Computed values

rev-vdW-DF2 predicts that CH3C(CH3)O adsorbed on Co(0001) has a shortest C-Co distance (adsorbate C, surface Co) of 2.01 Å, a shortest O-Co distance (adsorbate O, surface Co) of 2.02 Å, a r(C–C) within the adsorbate of 1.51 Å and a C-O bond length of the adsorbed species of 1.38 Å.
rev-vdW-DF2 gives Co/Si-terminated CoSi(100) with adsorbed CH3N(CH2)CHCHNCH3 a shortest C-Co distance (adsorbate C, surface Co) of 1.97 Å, a shortest N-Co distance (adsorbate N, surface Co) of 1.96 Å, a shortest C-Si distance (adsorbate C, surface Si) of 1.93 Å, a d_max(C-N) within the adsorbate of 1.49 Å and a r(C–C) within the adsorbate of 1.48 Å.